crystal; symmetry; method; result
Al1 In1 S4 Sr1; Ama2, no. 40; DFT (PBE); mean distance from Al to its 4 nearest neighbours 2.288 Å
In8AlGa3P12; P1; DFT (PBEsol); mean distance from Al to its 4 nearest neighbours 2.390 Å
Al1 Ga1 In1 N3; Cm, no. 8; DFT (PBE); "mean distance from Al to its 4 nearest neighbours 1.926 Å; mean distance from Ga to its 4 nearest neighbours 1.988 Å"
InGaAl2O6; Cm; DFT (PBEsol); mean distance from Al to its 4 nearest neighbours 1.860 Å
Al1 Ga1 In1 Sb3; P1, no. 1; r2SCAN meta-GGA; mean distance from Al to its 4 nearest neighbours 2.681 Å
Al1 Ga1 In2 O6; Cm, no. 8; DFT (PBEsol); "mean distance from Al to its 4 nearest neighbours 1.804 Å; mean distance from Ga to its 4 nearest neighbours 1.850 Å"
Al3 As4 Ga1 In2 Sb2; C2, no. 5; r2SCAN meta-GGA; "mean distance from Al to its 4 nearest neighbours 2.547 Å; mean distance from Ga to its 4 nearest neighbours 2.506 Å"
Al1 Cd1 Ga1 Se4; C2, no. 5; r2SCAN meta-GGA; mean distance from Al to its 4 nearest neighbours 2.400 Å
Al2 As1 Ga1 P2; Cm, no. 8; r2SCAN meta-GGA; mean distance from Al to its 4 nearest neighbours 2.400 Å
Al2 Eu1 Ga1 Pt1; Fmm2, no. 42; DFT (PBEsol); mean distance from Al to its 4 nearest neighbours 2.569 Å
ordered In0.5Al1.5O3; Cm, no. 8; DFT (PBEsol); mean distance from Al to its 4 nearest neighbours 1.833 Å
Al2 Ga1 Li3 S6; C2, no. 5; PBE+D3(BJ); "mean distance from Al to its 4 nearest neighbours 2.310 Å; mean distance from Ga to its 4 nearest neighbours 2.352 Å"
Ag4 Al1 Ga3 Se4 Te4; C2, no. 5; DFT (PBEsol); "mean distance from Al to its 4 nearest neighbours 2.520 Å; mean distance from Ga to its 4 nearest neighbours 2.531 Å"
ordered Al0.5Ga1.5O3; Cm, no. 8; DFT (PBE); "mean distance from Al to its 4 nearest neighbours 1.916 Å; mean distance from Ga to its 4 nearest neighbours 1.905 Å"
Al2 As3 Ga1 In3 P3; Cm, no. 8; DFT (PBEsol); "mean distance from Al to its 4 nearest neighbours 2.446 Å; mean distance from Ga to its 4 nearest neighbours 2.446 Å"